K2Fe2AlGaH12 in C2, #5 was studied in r²SCAN (remark: doubtful), where its average distance d_avg from Ga to the 6 nearest atoms equals 1.838 angstrom.
Cu4Al2InGaO8 in C2/m, #12 was studied in HSE06, where its average distance d_avg from Ga to the 6 nearest atoms equals 2.005 angstrom and its average distance d_avg from In to the 6 nearest atoms equals 2.122 angstrom.
Ga3Al2As5 in C2/m, #12 was studied in r²SCAN, where its average distance d_avg from Ga to the 6 nearest atoms equals 2.675 angstrom.
Bi2In2Ga2Se9 in C2/m, #12 was studied in HSE06+D3, where its average distance d_avg from Ga to the 6 nearest atoms equals 2.669 angstrom.
Within r²SCAN, Sc4Ni4GaSi3 in P2/m, #10 is found to have an average distance d_avg from Ga to the 6 nearest atoms of 2.511 angstrom and an average distance d_avg from Si to the 6 nearest atoms of 2.462 angstrom.
Within r²SCAN, In4AlGaAs2Sb4 in C222, #21 is found to have an average distance d_avg from Ga to the 6 nearest atoms of 2.939 angstrom.